Relaxed structures from a DFT study of the reaction N-H* + Ni(iPr-amd)2 → N-Ni(iPr-amd)* + HiPr-amd (first ligand exchange; iPr-amd = N,N'-diisopropylacetamidinato) on β-Si3N4(0001) with 6.0 NH2 and 6.0 NH per nm²

They can include metastable forms and reference structures, such as a clean host or a free molecule. Learned potentials proposed many of the starting structures, and made any amorphous part.

A slab (C8H61N71NiSi45), relaxed in r2SCAN+rVV10 with the first 60 atoms held:
186
Lattice="13.1581 0 0 -6.5791 11.3953 0 0 0 30" pbc="T T F"
H 10.907 0.976 6
H 6.859 1.361 6
H 1.971 1.461 6
H 4.328 4.775 6
H 0.28 5.159 6
H 8.55 5.26 6
H -2.251 8.573 6
H 6.859 8.958 6
H 1.971 9.058 6
H 4.546 1.866 6.36
H -0.657 2.727 6.36
H 9.269 3.005 6.359
H -2.033 5.664 6.36
H 5.922 6.525 6.36
H 2.689 6.803 6.359
H 4.546 9.463 6.36
H -0.657 10.323 6.36
H -3.89 10.602 6.359
N 8.772 0 7.197
Si 10.487 0.212 7.197
Si 7.731 1.379 7.197
Si 1.52 2.207 7.197
N -0.203 2.392 7.197
N 4.609 2.426 7.197
N 8.752 2.779 7.197
N 2.193 3.798 7.197
Si 3.908 4.011 7.197
Si 1.152 5.177 7.197
Si 8.099 6.006 7.197
N -1.97 6.225 7.197
N 6.376 6.191 7.197
N 2.173 6.577 7.197
N -4.386 7.597 7.197
Si -2.672 7.809 7.197
Si 7.731 8.975 7.197
Si 1.52 9.804 7.197
N -0.203 9.989 7.197
N 4.609 10.023 7.197
N -4.406 10.375 7.197
N 4.386 0 8.649
N 10.985 1.02 8.649
N 1.97 1.372 8.649
N 6.783 1.406 8.649
Si 5.059 1.591 8.649
Si -1.152 2.42 8.649
Si 9.251 3.586 8.649
N -2.193 3.799 8.649
N 4.406 4.818 8.649
N 0.203 5.205 8.649
N 8.549 5.171 8.649
Si -1.52 5.389 8.649
Si 5.427 6.218 8.649
Si 2.672 7.384 8.649
N 4.386 7.597 8.649
N -2.173 8.617 8.649
N 1.97 8.969 8.649
N 6.782 9.003 8.649
Si 5.059 9.188 8.649
Si -1.152 10.017 8.649
Si -3.908 11.183 8.649
N 8.77 0.005 10.121
Si 10.494 0.205 10.099
Si 7.74 1.396 10.102
Si 1.507 2.206 10.1
N -0.214 2.405 10.09
N 4.607 2.399 10.096
N 8.753 2.807 10.102
N 2.189 3.798 10.134
Si 3.91 3.991 10.095
Si 1.152 5.189 10.104
Si 8.09 6.01 10.104
N -1.962 6.219 10.095
N 6.366 6.187 10.089
N 2.177 6.585 10.088
N -4.384 7.601 10.139
Si -2.664 7.804 10.108
Si 7.732 8.987 10.103
Si 1.511 9.81 10.092
N -0.219 9.977 10.108
N 4.608 10.013 10.083
N -4.397 10.388 10.103
N 10.98 1.036 11.533
Si -1.164 2.425 11.547
N 4.414 4.793 11.543
Si 5.41 6.206 11.535
Si 2.678 7.395 11.538
N 1.983 8.971 11.532
N 6.769 9.002 11.541
N 1.966 1.375 11.552
N 6.791 1.416 11.552
Si 5.073 1.563 11.553
Si 9.244 3.617 11.568
N 0.213 5.249 11.566
N 8.524 5.195 11.572
Si -1.512 5.406 11.567
N 4.386 7.586 11.616
N -2.18 8.6 11.578
Si 5.041 9.199 11.563
Si -1.129 9.977 11.597
Si -3.913 11.187 11.574
N -2.193 3.818 11.654
N -2.181 11.362 11.691
N -0.141 2.448 12.92
N 4.558 2.429 12.925
N 6.401 6.222 12.929
N -2.063 6.268 12.945
N 2.196 6.544 12.949
N 4.542 10.053 12.909
Si 10.51 0.225 13
Si 7.725 1.385 13.012
Si 1.55 2.225 13.005
N 8.741 2.758 12.955
Si 3.908 4 12.993
Si 1.151 5.18 13.023
Si 8.092 6.02 13.038
Si -2.731 7.841 13.039
Si 7.644 8.984 13.013
Si 1.653 9.844 12.976
N -0.074 9.948 12.983
N -4.466 10.335 12.967
N 8.788 0.045 13.135
N 2.203 3.818 13.171
N 8.706 7.631 13.231
H 4.13 1.804 13.608
H 9.514 2.65 13.618
H -0.474 3.133 13.6
H -2.457 5.624 13.63
H 3.01 6.42 13.551
H -3.704 10.258 13.643
H -0.397 10.656 13.647
H 5.939 6.731 13.675
N 10.922 1.163 14.386
N 6.727 1.27 14.421
N 2.148 1.407 14.405
H 11.898 1.431 14.383
N 4.404 4.856 14.406
N 0.143 5.106 14.421
N -2.287 8.76 14.431
N 2.449 9.08 14.41
N 6.522 9.082 14.443
N 8.636 5.199 14.45
H 2.189 8.1 14.498
H 1.819 0.467 14.567
H 6.034 1.993 14.555
H 8.399 4.226 14.569
H 5.402 4.901 14.556
H -0.528 5.849 14.556
H -1.307 8.961 14.568
Ni 4.486 9.169 14.563
H 6.55 10.006 14.9
H 10.782 0.634 15.244
H 3.939 4.545 15.249
H 6.828 8.441 15.173
H 7.254 1.11 15.271
H 2.117 1.952 15.254
H 0.617 4.874 15.283
H 8.607 5.717 15.316
H -2.739 8.487 15.292
H 2.147 9.549 15.262
H 3.039 6.61 15.52
H 0.058 1.807 15.923
H 5.718 6.465 15.88
N 4.509 8.782 16.478
C 2.974 6.832 16.582
N 5.589 10.818 16.709
H 11.721 2.123 16.801
H 2.112 7.476 16.768
H -4.93 11.306 16.787
C -0.402 1.799 16.912
C 5.47 6.567 16.936
H 2.802 5.886 17.105
C 4.251 7.481 17.095
H 5.298 5.566 17.344
C 5.12 9.719 17.252
H 6.336 6.997 17.448
C 12.842 0.411 17.539
H 0.12 2.526 17.54
C 1.149 0.018 17.753
H 4.086 7.611 18.166
H 1.69 0.768 18.337
H -5.352 10.454 18.27
H 12.37 0.509 18.527
C 5.206 9.459 18.752
H 5.758 8.545 18.972
H 4.21 9.348 19.185
H 5.703 10.268 19.274

A slab (C8H61N71NiSi45, net moment 2 μB), relaxed in r2SCAN+rVV10 with the first 60 atoms held:
186
Lattice="13.1581 0 0 -6.5791 11.3953 0 0 0 30" pbc="T T F"
H 10.907 0.976 6
H 6.859 1.361 6
H 1.971 1.461 6
H 4.328 4.775 6
H 0.28 5.159 6
H 8.55 5.26 6
H -2.251 8.573 6
H 6.859 8.958 6
H 1.971 9.058 6
H 4.546 1.866 6.36
H -0.657 2.727 6.36
H 9.269 3.005 6.359
H -2.033 5.664 6.36
H 5.922 6.525 6.36
H 2.689 6.803 6.359
H 4.546 9.463 6.36
H -0.657 10.323 6.36
H -3.89 10.602 6.359
N 8.772 0 7.197
Si 10.487 0.212 7.197
Si 7.731 1.379 7.197
Si 1.52 2.207 7.197
N -0.203 2.392 7.197
N 4.609 2.426 7.197
N 8.752 2.779 7.197
N 2.193 3.798 7.197
Si 3.908 4.011 7.197
Si 1.152 5.177 7.197
Si 8.099 6.006 7.197
N -1.97 6.225 7.197
N 6.376 6.191 7.197
N 2.173 6.577 7.197
N -4.386 7.597 7.197
Si -2.672 7.809 7.197
Si 7.731 8.975 7.197
Si 1.52 9.804 7.197
N -0.203 9.989 7.197
N 4.609 10.023 7.197
N -4.406 10.375 7.197
N 4.386 0 8.649
N 10.985 1.02 8.649
N 1.97 1.372 8.649
N 6.783 1.406 8.649
Si 5.059 1.591 8.649
Si -1.152 2.42 8.649
Si 9.251 3.586 8.649
N -2.193 3.799 8.649
N 4.406 4.818 8.649
N 0.203 5.205 8.649
N 8.549 5.171 8.649
Si -1.52 5.389 8.649
Si 5.427 6.218 8.649
Si 2.672 7.384 8.649
N 4.386 7.597 8.649
N -2.173 8.617 8.649
N 1.97 8.969 8.649
N 6.782 9.003 8.649
Si 5.059 9.188 8.649
Si -1.152 10.017 8.649
Si -3.908 11.183 8.649
N 8.771 0.001 10.12
Si 10.495 0.201 10.099
Si 7.74 1.392 10.099
Si 1.506 2.207 10.099
N -0.215 2.401 10.091
N 4.609 2.406 10.093
N 8.754 2.799 10.096
N 2.192 3.798 10.133
Si 3.912 3.995 10.095
Si 1.158 5.189 10.102
Si 8.089 6.008 10.101
N -1.96 6.216 10.095
N 6.364 6.193 10.093
N 2.185 6.588 10.094
N -4.385 7.599 10.134
Si -2.665 7.8 10.104
Si 7.73 8.985 10.105
Si 1.509 9.808 10.095
N -0.219 9.98 10.101
N 4.616 10.009 10.1
N -4.401 10.387 10.099
N 10.969 1.037 11.53
N 6.789 1.413 11.546
Si 5.072 1.569 11.548
Si -1.166 2.416 11.549
N 4.412 4.804 11.543
Si 5.415 6.215 11.546
Si 2.678 7.4 11.549
N 1.968 8.97 11.543
N 1.959 1.374 11.552
Si 9.247 3.604 11.56
N 0.217 5.236 11.56
N 8.535 5.183 11.558
Si -1.506 5.395 11.56
N -2.173 8.597 11.567
N 6.784 8.997 11.556
Si 5.056 9.224 11.605
Si -1.147 9.989 11.576
Si -3.916 11.189 11.565
N -2.191 3.81 11.652
N 4.39 7.601 11.666
N -2.19 11.374 11.669
N -0.146 2.435 12.928
N 4.561 2.436 12.923
N 8.736 2.748 12.946
N 6.425 6.207 12.929
N -2.026 6.257 12.946
N 2.189 6.534 12.948
Si 10.497 0.218 12.994
Si 7.723 1.375 13.006
Si 1.547 2.22 13.006
Si 3.905 4.006 12.988
Si 1.147 5.171 13.02
Si 8.119 6.002 13.025
Si -2.696 7.827 13.028
Si 7.698 8.955 13.009
Si 1.593 9.833 12.987
N -0.121 9.977 12.963
N 4.59 10.076 12.972
N -4.437 10.324 12.959
N 8.776 0.023 13.135
N 2.201 3.812 13.173
N 8.752 7.6 13.199
H 4.128 1.812 13.603
H 9.512 2.634 13.605
H -0.479 3.124 13.603
H -2.433 5.617 13.627
H 2.992 6.417 13.565
H -3.666 10.25 13.625
H -0.444 10.683 13.627
H 5.996 6.733 13.682
N 10.857 1.203 14.368
N 6.723 1.27 14.417
N 2.155 1.396 14.398
H 11.834 1.452 14.415
N 4.402 4.876 14.397
N 0.147 5.094 14.426
N 8.662 5.184 14.44
N -2.269 8.743 14.43
N 2.241 9.031 14.431
H 1.863 0.439 14.53
H 6.038 2.002 14.548
H 5.404 4.925 14.521
H 1.954 8.058 14.495
N 6.673 8.969 14.474
H 8.417 4.213 14.568
H -0.523 5.837 14.562
H -1.293 8.963 14.566
Ni 4.474 9.154 14.695
H 6.619 9.897 14.899
H 10.628 0.722 15.233
H 3.966 4.539 15.245
H 7.065 8.367 15.193
H 7.247 1.108 15.267
H 2.104 1.918 15.26
H 0.64 4.879 15.282
H 8.65 5.708 15.302
H -2.712 8.446 15.287
H 1.935 9.507 15.275
H 2.9 6.489 15.594
H -0.016 1.563 15.823
H 5.551 6.211 16.157
N 4.389 8.552 16.609
H -5.113 10.964 16.556
C 2.774 6.692 16.655
N 5.356 10.605 16.712
C -0.444 1.569 16.826
H 11.701 1.964 16.766
H 1.927 7.367 16.789
H 2.534 5.747 17.152
C 5.224 6.323 17.19
C 4.04 7.293 17.252
C 4.974 9.509 17.341
C 12.747 0.18 17.446
H 0.151 2.252 17.438
H 4.971 5.334 17.585
C -5.54 11.09 17.554
H 6.068 6.71 17.765
H 1.664 0.406 18.101
H -5.483 10.124 18.06
H 3.813 7.465 18.309
H 12.357 0.312 18.464
C 5.126 9.309 18.84
H 5.617 8.364 19.071
H 4.141 9.283 19.312
H 5.696 10.1 19.313

A slab (C8H61N71NiSi45), relaxed in r2SCAN+rVV10 with the first 60 atoms held:
186
Lattice="13.1581 0 0 -6.5791 11.3953 0 0 0 30" pbc="T T F"
H 10.907 0.976 6
H 6.859 1.361 6
H 1.971 1.461 6
H 4.328 4.775 6
H 0.28 5.159 6
H 8.55 5.26 6
H -2.251 8.573 6
H 6.859 8.958 6
H 1.971 9.058 6
H 4.546 1.866 6.36
H -0.657 2.727 6.36
H 9.268 3.005 6.359
H -2.033 5.664 6.36
H 5.922 6.525 6.36
H 2.69 6.803 6.359
H 4.546 9.463 6.36
H -0.657 10.323 6.36
H -3.89 10.602 6.359
N 8.772 0 7.197
Si 10.487 0.212 7.197
Si 7.731 1.378 7.197
Si 1.52 2.207 7.197
N -0.203 2.392 7.197
N 4.609 2.426 7.197
N 8.752 2.779 7.197
N 2.193 3.798 7.197
Si 3.908 4.011 7.197
Si 1.152 5.177 7.197
Si 8.099 6.006 7.197
N -1.97 6.225 7.197
N 6.376 6.19 7.197
N 2.173 6.577 7.197
N -4.386 7.597 7.197
Si -2.672 7.809 7.197
Si 7.731 8.975 7.197
Si 1.52 9.804 7.197
N -0.203 9.989 7.197
N 4.609 10.023 7.197
N -4.406 10.375 7.197
N 4.386 0 8.649
N 10.985 1.02 8.649
N 1.97 1.372 8.649
N 6.782 1.406 8.649
Si 5.059 1.591 8.649
Si -1.152 2.42 8.649
Si 9.251 3.586 8.649
N -2.193 3.798 8.649
N 4.406 4.818 8.649
N 0.203 5.205 8.649
N 8.549 5.171 8.649
Si -1.52 5.39 8.649
Si 5.427 6.218 8.649
Si 2.672 7.384 8.649
N 4.386 7.597 8.649
N -2.173 8.617 8.649
N 1.97 8.969 8.649
N 6.782 9.003 8.649
Si 5.059 9.188 8.649
Si -1.152 10.017 8.649
Si -3.908 11.183 8.649
Si 10.491 0.201 10.102
Si 7.739 1.387 10.101
Si 1.503 2.21 10.101
N -0.223 2.391 10.1
N 4.618 2.413 10.094
N 8.76 2.793 10.095
N 2.191 3.799 10.127
Si 3.913 3.995 10.098
Si 1.159 5.19 10.103
Si 8.085 6.006 10.098
N -1.959 6.216 10.101
N 6.361 6.186 10.091
N 2.186 6.588 10.093
N 8.767 7.595 10.12
Si -2.673 7.8 10.099
Si 7.736 8.983 10.1
Si 1.502 9.805 10.094
N -0.225 9.983 10.111
N 4.626 10.014 10.097
N -4.405 10.388 10.097
N 2.194 11.394 10.118
Si 5.418 6.202 11.548
Si 2.683 7.405 11.543
N 2.005 8.985 11.534
Si -3.907 11.205 11.547
N 4.383 0 11.635
N 10.98 1 11.561
N 1.954 1.385 11.558
N 6.797 1.397 11.552
Si 5.08 1.575 11.55
Si -1.172 2.405 11.563
Si 9.246 3.605 11.555
N 4.41 4.8 11.551
N 0.223 5.23 11.563
N 8.534 5.18 11.551
Si -1.498 5.394 11.567
N 4.398 7.595 11.646
N -2.218 8.614 11.556
N 6.799 8.999 11.557
Si 5.08 9.183 11.552
Si -1.163 9.991 11.604
N -2.191 3.805 11.659
N 4.555 2.449 12.926
N 8.736 2.732 12.927
N 6.417 6.211 12.929
N 2.208 6.536 12.942
Si 1.467 9.83 12.949
N 4.573 10.06 12.936
N -4.432 10.337 12.928
Si 10.451 0.226 13.025
Si 7.714 1.37 13.033
Si 1.53 2.224 13.012
N -0.167 2.412 12.95
Si 3.899 4.02 13.009
Si 1.151 5.184 13.029
Si 8.109 6 13.016
N -1.993 6.274 12.951
Si -2.698 7.819 12.999
Si 7.719 8.963 13.024
N -0.205 9.902 12.983
N 2.196 3.806 13.17
N 8.761 7.596 13.179
N 2.169 11.38 13.153
H 4.216 1.814 13.642
H 9.455 2.738 13.646
H -0.498 3.104 13.624
H 3.002 6.413 13.574
H 6.058 6.856 13.629
H -2.301 5.649 13.693
H 4.353 9.43 13.698
H -4.007 10.71 13.765
H 1.809 7.926 14.337
N 10.858 1.088 14.45
N 4.341 4.922 14.419
N 8.629 5.174 14.424
N 2.043 1.383 14.456
N 6.853 1.489 14.511
H 6.19 2.253 14.528
N 0.202 5.102 14.452
N -2.15 8.59 14.517
N 1.645 8.926 14.462
N 6.752 8.929 14.458
H 8.297 4.241 14.616
H 5.323 5.097 14.576
H 11.792 1.403 14.651
Ni -0.301 9.013 14.674
H 6.175 9.73 14.669
H 1.433 0.633 14.754
H 6.36 0.639 14.757
H -0.39 5.858 14.786
H -2.739 9.364 14.809
H 2.177 2.016 15.235
H 0.721 4.736 15.239
H 2.197 9.296 15.223
H 10.261 1.013 15.258
H 3.877 4.634 15.269
H 8.704 5.728 15.263
H -2.201 7.857 15.256
H 7.225 8.585 15.281
H -2.566 4.474 15.608
H -1.459 11.09 15.975
H 1.294 11.051 15.959
H -1.076 3.932 16.37
C -2.075 4.321 16.568
N -1.409 6.699 16.618
N -0.282 8.725 16.575
C 1.216 10.703 16.988
C -1.31 10.92 17.045
H 10.525 3.56 17.12
H 9.137 6.345 17.051
H 2.053 10.036 17.214
C -0.843 7.702 17.257
C -0.106 10.001 17.289
C -2.009 5.61 17.383
H -2.221 10.455 17.432
H 5.398 0.495 17.53
H 7.89 0.191 17.625
C -3.399 6.012 17.886
H -1.406 5.359 18.268
H 9.25 5.182 18.383
H -0.083 9.812 18.361
H -3.336 6.847 18.586
C -0.77 7.752 18.779
H 0.233 8.018 19.113
H -1.026 6.797 19.226
H -1.461 8.492 19.188

A slab (C8H61N71NiSi45, net moment 2 μB), relaxed in r2SCAN+rVV10 with the first 60 atoms held:
186
Lattice="13.1581 0 0 -6.5791 11.3953 0 0 0 30" pbc="T T F"
H 10.907 0.976 6
H 6.859 1.361 6
H 1.971 1.461 6
H 4.328 4.775 6
H 0.28 5.159 6
H 8.55 5.26 6
H -2.251 8.573 6
H 6.859 8.958 6
H 1.971 9.058 6
H 4.546 1.866 6.36
H -0.657 2.727 6.36
H 9.268 3.005 6.359
H -2.033 5.664 6.36
H 5.922 6.525 6.36
H 2.69 6.803 6.359
H 4.546 9.463 6.36
H -0.657 10.323 6.36
H -3.89 10.602 6.359
N 8.772 0 7.197
Si 10.487 0.212 7.197
Si 7.731 1.378 7.197
Si 1.52 2.207 7.197
N -0.203 2.392 7.197
N 4.609 2.426 7.197
N 8.752 2.779 7.197
N 2.193 3.798 7.197
Si 3.908 4.011 7.197
Si 1.152 5.177 7.197
Si 8.099 6.006 7.197
N -1.97 6.225 7.197
N 6.376 6.19 7.197
N 2.173 6.577 7.197
N -4.386 7.597 7.197
Si -2.672 7.809 7.197
Si 7.731 8.975 7.197
Si 1.52 9.804 7.197
N -0.203 9.989 7.197
N 4.609 10.023 7.197
N -4.406 10.375 7.197
N 4.386 0 8.649
N 10.985 1.02 8.649
N 1.97 1.372 8.649
N 6.782 1.406 8.649
Si 5.059 1.591 8.649
Si -1.152 2.42 8.649
Si 9.251 3.586 8.649
N -2.193 3.798 8.649
N 4.406 4.818 8.649
N 0.203 5.205 8.649
N 8.549 5.171 8.649
Si -1.52 5.39 8.649
Si 5.427 6.218 8.649
Si 2.672 7.384 8.649
N 4.386 7.597 8.649
N -2.173 8.617 8.649
N 1.97 8.969 8.649
N 6.782 9.003 8.649
Si 5.059 9.188 8.649
Si -1.152 10.017 8.649
Si -3.908 11.183 8.649
Si 10.489 0.201 10.101
Si 7.739 1.386 10.099
Si 1.504 2.207 10.102
N -0.22 2.391 10.098
N 4.616 2.411 10.095
N 8.763 2.788 10.09
N 2.19 3.798 10.128
Si 3.911 3.994 10.098
Si 1.158 5.189 10.103
Si 8.086 6.007 10.097
N -1.958 6.218 10.1
N 6.36 6.187 10.093
N 2.185 6.587 10.092
N -4.386 7.596 10.121
Si -2.666 7.806 10.106
Si 7.737 8.982 10.098
Si 1.499 9.803 10.096
N -0.228 9.98 10.117
N 4.621 10.013 10.094
N -4.401 10.387 10.097
N 2.192 11.392 10.12
N 6.799 1.405 11.55
Si 9.251 3.603 11.546
N 4.403 4.799 11.55
N 8.528 5.171 11.546
Si 5.413 6.2 11.548
Si 2.679 7.402 11.544
N 1.997 8.981 11.536
N 6.792 8.999 11.549
Si 5.076 9.184 11.548
Si -3.905 11.2 11.55
N 10.985 1.001 11.557
N 1.956 1.38 11.557
Si 5.082 1.576 11.553
Si -1.168 2.406 11.558
N -2.188 3.805 11.649
N 0.22 5.23 11.563
Si -1.5 5.394 11.564
N 4.394 7.595 11.648
N -2.204 8.61 11.573
Si -1.15 9.996 11.624
N -2.192 11.393 11.653
N -0.165 2.409 12.945
N 4.552 2.45 12.926
N 8.755 2.731 12.918
N 6.401 6.192 12.937
N 2.207 6.521 12.938
N 4.578 10.063 12.934
N -4.438 10.324 12.924
Si 10.465 0.233 13.024
Si 7.726 1.377 13.025
Si 1.53 2.216 13.012
Si 3.894 4.019 13.01
Si 1.147 5.173 13.026
Si 8.094 5.982 13.011
N -2.011 6.258 12.954
Si -2.727 7.803 13.005
Si 7.707 8.952 13.016
Si 1.506 9.83 12.968
N -0.173 9.924 13.006
N 8.732 7.577 13.148
N 2.191 3.8 13.176
N 2.183 11.393 13.158
H 4.211 1.815 13.642
H 9.484 2.721 13.628
H -0.503 3.089 13.627
H 3.007 6.389 13.561
H 6.055 6.853 13.628
H -2.388 5.618 13.651
H 4.318 9.429 13.68
H -3.982 10.666 13.759
H 2.006 7.935 14.324
N 10.874 1.103 14.447
N 4.328 4.92 14.423
N 0.181 5.1 14.446
N 8.642 5.154 14.416
N 2.045 1.374 14.453
N 6.86 1.535 14.493
H 6.196 2.3 14.481
N -2.22 8.543 14.518
N 1.81 8.925 14.452
N 6.743 8.913 14.451
H 8.334 4.204 14.568
H 5.309 5.103 14.58
H 1.457 0.6 14.735
H 11.82 1.372 14.658
H -0.436 5.856 14.713
Ni -0.284 9.035 14.739
H 6.156 9.706 14.66
H 6.366 0.7 14.775
H -2.781 9.33 14.823
H 2.157 2 15.241
H 2.365 9.332 15.191
H 10.292 0.98 15.261
H 3.868 4.621 15.272
H 0.695 4.793 15.26
H 8.62 5.687 15.272
H -2.204 7.852 15.298
H 7.223 8.578 15.275
H -2.388 4.833 15.828
H 1.369 11.174 15.872
H 5.108 0.082 16.056
H 9.178 6.84 16.75
N -0.364 9.195 16.73
H -0.997 4.417 16.829
N -1.36 7.123 16.83
C -2.028 4.77 16.856
C 1.303 11.004 16.945
C 5.373 0.063 17.117
H 2.08 10.293 17.244
H 8.084 0.565 17.433
H 5.627 1.08 17.426
H 10.527 4.024 17.381
C -0.959 8.221 17.442
C -0.062 10.47 17.373
C -2.114 6.117 17.564
C -3.574 6.557 17.726
H -2.102 11.141 17.657
H 8.959 5.766 18.149
H -3.651 7.437 18.367
H 0.007 10.343 18.456
H -1.702 5.951 18.57
C -1.115 8.417 18.943
H -1.72 9.298 19.166
H -1.586 7.565 19.421
H -0.142 8.565 19.414

A slab (C8H61N71NiSi45, net moment 2 μB), relaxed in r2SCAN+rVV10 with the first 60 atoms held:
186
Lattice="13.1581 0 0 -6.5791 11.3953 0 0 0 30" pbc="T T F"
H 10.907 0.976 6
H 6.859 1.361 6
H 1.971 1.461 6
H 4.328 4.775 6
H 0.28 5.159 6
H 8.55 5.26 6
H -2.251 8.573 6
H 6.859 8.958 6
H 1.971 9.058 6
H 4.546 1.866 6.36
H -0.657 2.727 6.36
H 9.268 3.005 6.359
H -2.033 5.664 6.36
H 5.922 6.525 6.36
H 2.69 6.803 6.359
H 4.546 9.463 6.36
H -0.657 10.323 6.36
H -3.89 10.602 6.359
N 8.772 0 7.197
Si 10.487 0.212 7.197
Si 7.731 1.378 7.197
Si 1.52 2.207 7.197
N -0.203 2.392 7.197
N 4.609 2.426 7.197
N 8.752 2.779 7.197
N 2.193 3.798 7.197
Si 3.908 4.011 7.197
Si 1.152 5.177 7.197
Si 8.099 6.006 7.197
N -1.97 6.225 7.197
N 6.376 6.19 7.197
N 2.173 6.577 7.197
N -4.386 7.597 7.197
Si -2.672 7.809 7.197
Si 7.731 8.975 7.197
Si 1.52 9.804 7.197
N -0.203 9.989 7.197
N 4.609 10.023 7.197
N -4.406 10.375 7.197
N 4.386 0 8.649
N 10.985 1.02 8.649
N 1.97 1.372 8.649
N 6.782 1.406 8.649
Si 5.059 1.591 8.649
Si -1.152 2.42 8.649
Si 9.251 3.586 8.649
N -2.193 3.798 8.649
N 4.406 4.818 8.649
N 0.203 5.205 8.649
N 8.549 5.171 8.649
Si -1.52 5.39 8.649
Si 5.427 6.218 8.649
Si 2.672 7.384 8.649
N 4.386 7.597 8.649
N -2.173 8.617 8.649
N 1.97 8.969 8.649
N 6.782 9.003 8.649
Si 5.059 9.188 8.649
Si -1.152 10.017 8.649
Si -3.908 11.183 8.649
N 8.775 0.003 10.097
Si 10.496 0.198 10.096
Si 7.739 1.387 10.095
Si 1.507 2.216 10.098
N -0.215 2.409 10.091
N 4.613 2.415 10.094
N 8.757 2.795 10.104
N 2.196 3.803 10.13
Si 3.915 4.002 10.104
Si 1.159 5.191 10.104
Si 8.084 6.003 10.104
N -1.961 6.209 10.097
N 6.36 6.187 10.097
N 2.184 6.59 10.1
N 8.77 7.593 10.128
Si -2.668 7.794 10.099
Si 7.737 8.983 10.101
Si 1.515 9.806 10.106
N -0.215 9.995 10.089
N 4.618 10.005 10.099
N -4.407 10.391 10.094
N 11.024 1 11.538
N 6.783 1.42 11.548
N -2.183 8.608 11.547
Si -1.181 10.017 11.528
N 4.367 0.009 11.636
N 1.945 1.387 11.557
Si 5.066 1.592 11.555
Si -1.155 2.414 11.555
Si 9.235 3.598 11.575
N 4.42 4.794 11.564
N 0.22 5.216 11.563
N 8.532 5.177 11.565
Si -1.502 5.381 11.559
Si 5.419 6.203 11.562
Si 2.662 7.406 11.566
N 1.962 8.976 11.561
N 6.798 9.01 11.557
Si 5.077 9.173 11.559
Si -3.927 11.207 11.551
N 10.958 3.795 11.664
N 4.386 7.589 11.655
N -0.16 2.423 12.947
N 6.429 6.221 12.943
N -2.006 6.256 12.936
N -0.163 10.046 12.877
N -4.414 10.333 12.939
Si 10.5 0.215 12.985
Si 7.757 1.311 12.971
Si 1.534 2.223 13.018
N 4.576 2.44 12.962
N 8.716 2.732 12.976
Si 3.911 4.024 13.032
Si 1.15 5.177 13.031
Si 8.124 6.018 13.025
N 2.158 6.558 12.964
Si -2.673 7.824 13.011
Si 7.723 8.963 13.022
Si 1.527 9.819 13.033
N 4.597 10.04 12.951
N 2.239 11.392 12.975
N 2.202 3.808 13.183
N -4.377 7.609 13.186
H 4.082 1.821 13.607
H 9.5 2.641 13.627
H -0.499 3.105 13.626
H -2.418 5.63 13.628
H 6.078 6.885 13.631
H -3.663 10.318 13.625
H 2.893 6.539 13.669
H 4.2 9.435 13.666
H -0.661 10.261 13.728
N 10.868 1.113 14.419
N 2.114 1.389 14.423
N 4.347 4.928 14.44
N 0.148 5.081 14.438
N 8.699 5.198 14.433
N -2.194 8.698 14.434
N 6.741 8.889 14.443
H 5.931 1 14.462
N 6.94 1.078 14.545
H 1.771 0.451 14.576
H 11.841 1.332 14.583
H 8.417 4.239 14.567
H 5.332 5.106 14.581
H -0.507 5.837 14.583
N 1.84 9.372 14.64
H 6.087 9.641 14.605
H -1.217 8.66 14.701
H 1.791 8.407 14.944
H 7.068 1.893 15.141
H 10.444 0.714 15.249
H -2.768 8.49 15.24
H 2.072 1.935 15.273
H 3.916 4.589 15.29
H 0.655 4.876 15.288
H 8.654 5.731 15.29
H 7.241 8.645 15.287
Ni 1.057 10.7 15.786
H -2.608 10.973 15.964
H 4.966 1.906 16.162
H 0.984 7.191 16.846
H 3.032 8.538 17.102
C -2.68 10.97 17.054
C 5.042 1.797 17.246
H 2.95 0.038 17.339
N -0.231 11.108 17.28
H -2.691 9.929 17.386
N 1.477 9.746 17.52
H 5.936 2.323 17.587
C 5.088 0.326 17.657
H 4.167 2.285 17.683
C 1.489 7.272 17.811
H 2.168 6.421 17.915
C 2.268 8.59 17.887
C 0.359 10.185 18.058
H 0.733 7.193 18.595
H 4.987 0.302 18.75
C 3.019 8.747 19.211
H 3.562 9.693 19.223
H 3.74 7.935 19.334
H -1.269 9.479 19.277
C -0.218 9.752 19.379
H 0.322 8.909 19.795
H 2.352 8.731 20.074
H -0.166 10.575 20.096

A molecule (C8H18N2), relaxed in r2SCAN+rVV10:
28
C8H18N2
H 2.08 -1.031 0.889
C -0.576 -2.148 1.397
C 0.385 -2.084 0.213
C 1.23 -3.343 0.101
N 1.272 -0.932 0.298
C 0.839 0.347 0.052
C 1.873 1.411 0.339
N -0.335 0.534 -0.42
C -0.782 1.875 -0.748
C -1.507 1.834 -2.089
C -1.712 2.378 0.354
H -1.273 -2.981 1.283
H -0.025 -2.291 2.33
H -1.149 -1.224 1.462
H -0.198 -1.944 -0.699
H 1.884 -3.302 -0.771
H 1.853 -3.473 0.992
H 0.593 -4.224 0.016
H 1.453 2.204 0.958
H 2.742 0.998 0.85
H 2.219 1.868 -0.589
H 0.054 2.584 -0.84
H -1.878 2.824 -2.364
H -2.353 1.146 -2.031
H -0.84 1.481 -2.877
H -2.553 1.69 0.467
H -1.191 2.431 1.312
H -2.103 3.37 0.117
